{"compound": "GdHfRe4", "space_group": "P6_3mc", "method": "r2SCAN", "total magnetic moment per atom [Bohr magnetons per atom]": 1.15}
{"compound": "FeNi6Y2", "space_group": "R-3m", "method": "r2SCAN", "total magnetic moment per atom [Bohr magnetons per atom]": 0.00}
{"compound": "Mn3Fe3Si2P", "space_group": "P-62m", "method": "PBE", "total magnetic moment per atom [Bohr magnetons per atom]": 1.42}
{"compound": "BiF6InRb2", "space_group": "C2/m", "method": "r2SCAN", "total magnetic moment per atom [Bohr magnetons per atom]": 0.00}
{"compound": "O7PbTi3", "space_group": "P2_1/m", "method": "r2SCAN", "total magnetic moment per atom [Bohr magnetons per atom]": 0.00}
{"compound": "BaFeAsH", "space_group": "P4/nmm", "method": "r2SCAN", "total magnetic moment per atom [Bohr magnetons per atom]": 0.00}
{"compound": "O5Sc2Se2Ti2", "space_group": "I4/mmm", "method": "r2SCAN", "total magnetic moment per atom [Bohr magnetons per atom]": 0.00}
{"compound": "thallous perrhenate", "space_group": "I4_1/a", "method": "r2SCAN", "total magnetic moment per atom [Bohr magnetons per atom]": 0.00}